We ran HSE06 on La7ScTi8Sb8O48 (P312) and found that its calculated bandgap is 4.68 eV.
When Sr4Ga2HfWO12 (P4/m) is calculated with r2SCAN, the calculated bandgap is 2.91 eV.
When KC₃ON₄H (Fdd2, orthorhombic) is calculated with r2SCAN, the calculated bandgap is 3.11 eV.
When SrBe₂As₂ (Pnma, orthorhombic) is calculated with HSE06, the calculated bandgap is 0.94 eV.
When K₂CuGaAs₂ (Ibam, orthorhombic) is calculated with DD-r²SCANH with spin-orbit coupling, the calculated bandgap is 1.64 eV.
We ran HSE06 with spin-orbit coupling on Zn3BeTe4 (P3m1) and found that its calculated bandgap is 2.25 eV.
When CsLuO2 (P63/mmc) is calculated with r2SCAN, the calculated bandgap is 2.98 eV.
When Ag7Al7TcHF32 (P1) is calculated with HSE06, the calculated bandgap is 2.84 eV.